* hexagonal Nb4AuZnC2 (P-6m2, No. 187), V_Nb^0 center (site 2 of 2), 32-atom supercell: r2SCAN+SOC N(E) within ~0.4 eV of E_F 0.499 states/eV per atom
* monoclinic IrPt3Si4 (Pm, No. 6), Ag_Pt center (site 3 of 3), x_Ag = 8.33%: PBEsol N(E) within ~0.4 eV of E_F 0.229 states/eV per atom
* tetragonal AuCu3Zn4 (P4/mmm, No. 123), Cu_Au^0 center, 32-atom supercell: r2SCAN N(E) within ~0.4 eV of E_F 0.247 states/eV per atom
* β1-Cu3Al (Fm-3m), Cr substituting for Al, 1 in 8: PBEsol N(E) within ~0.4 eV of E_F 0.291 states/eV per atom, near-E_F spin polarization -1.70 %, net spin magnetization integrated over the cell 3.807 μB, max. atomic spin moment m_s 3.160 μB
* rhombohedral NaLuSe2 (R-3m, No. 166): HSE06 atomic volume 24.8 A^3/atom
* HfW2Fe9 (R-3m), neutral Fe vacancy (6-fold site), 36-atom cell, from the pure elements: MACE-MPA-0 (machine-learned potential) formation energy E_f 1.69 eV
* monoclinic In3Al3As4Sb2 (Cm, No. 8), Sb_In^0 center (next to 3 As and 1 Sb), pure-element reservoirs, 36-atom supercell: PBEsol formation energy E_f 1.45 eV
* trigonal Pb2SnS2Te (P-3m1, No. 164), (10-10) face, thickness t = 7.4 Å: HSE06 average nearest-neighbour interatomic distance 2.738 angstrom, separation of the film's two opposite outermost atomic planes 5.994 angstrom, shortest interatomic distance 2.617 angstrom
* MoNi9Ga2 (P4/mmm), neutral Ga-on-Mo antisite, 48-atom cell: HSE06 N(E) within ~0.4 eV of E_F 0.481 states/eV per atom
* orthorhombic Cr2O3 (Immm, No. 71), (010) face, thickness t = 3.9 Å: PBEsol (remark: not the ground state) max. atomic spin moment m_s 2.835 μB
* triclinic Cd6S4SeTe (P1, No. 1): mBEEF computed widest band gap in the vicinity of the Fermi level 0.961 eV, computed gap between the highest occupied and lowest unoccupied levels 0.961 eV
* tetragonal K2UO4 (I4/mmm, No. 139), V_O^0 center (2-fold site), pure-element reservoirs, 35-atom supercell: HSE06 (remark: doubtful: it includes the strain energy of another functional's geometry) formation energy E_f 4.59 eV